Computed values

formula; system; theory; remark; vibrational frequency in the harmonic approximation [cm-1]
a-SiO2 terminated by OH at an areal density of 4.1 nm⁻²; "band of the symmetric Si-Cl stretch of Cl bonded to Si (the higher in wavenumber of 2 such; one mode per cell) at the reacting site after the step O-H* + Si2Cl6 → O-Si(SiCl3)Cl2* + HCl (SiCl3 = trichlorosilyl), 1.5 nm² cell"; PBEsol; "such values missed their lab check in r2SCAN+rVV10; one small patch, and a learned potential made the glass; the product may have lower forms; less sure, as it couples to atoms that were held"; 468